| Formula | Space group | System | measured | Theory | Remark | Result |
|---|---|---|---|---|---|---|
| ZrPd<sub>2</sub>NiGe<sub>4</sub> | Pm, no. 6 | - | - | DFT (PBEsol) | doubtful | lattice constant a 5.479 Å |
| AlP2N3 | Fmm2 | - | - | optB88-vdW | - | density of states within about 0.2 eV of the Fermi level 0.161 states/eV per atom |
| CoNiSnSi | P4mm, no. 99 | - | - | DFT-LDA | doubtful | density of states within about 0.2 eV of the Fermi level 0.533 states/eV per atom |
| wurtzite ZnO | P63mc | +1.5% biaxial strain in the (0001) plane | unstrained ZnO (P63mc): band gap 3.2 eV (300 K) | DFT (PBE) | - | calculated smallest direct gap 0.726 eV |
| ordered In<sub>2</sub>S<sub>2.5</sub>Se<sub>0.5</sub> | C2, no. 5 | [100] axis strained uniaxially by +1% | - | r2SCAN meta-GGA | - | lowest optical phonon at the zone centre (negative if imaginary) 60.41 cm⁻¹ |
| Ge4Sn | I-4m2 | - | - | DFT (PBE) | - | volume 26.3 Å³/atom |
| ordered Sn<sub>0.5</sub>Si<sub>0.5</sub>O<sub>2</sub> | Cc, no. 9 | - | - | DFT (PBE) | - | lowest optical phonon at the zone centre (negative if imaginary) 79.10 cm⁻¹; mean electronic relative permittivity 2.384; long-wavelength refractive index (mean over directions) 1.544 |
| LaSc<sub>2</sub>S<sub>4</sub>I | P4/mmm, no. 123 | [100] axis strained uniaxially by -3% | - | HSE03 | - | calculated band gap 1.34 eV |
| Cr2Tl | I4/mmm | +1.5% biaxial strain in the (001) plane | - | PET-MAD-S 1.6 (machine-learned potential) | - | lowest optical phonon at the zone centre (negative if imaginary) 83.28 cm⁻¹ |
| ordered Ge<sub>0.7</sub>Si<sub>0.3</sub> | R3m, no. 160 | - | - | DFT (PBE) | - | calculated band gap 0.38 eV |
| TaIrAl<sub>2</sub> | I-4m2, no. 119 | constrained to the TaNiAl<sub>2</sub> lattice | - | DFT (PBEsol) | - | density of states at the Fermi level 0.545 states/eV per atom; mean Fermi velocity 3.627 10⁵ m/s |
| spinel ZnGa2O4 | Fd-3m | - | - | DFT (PBE) | - | calculated band gap 2.58 eV |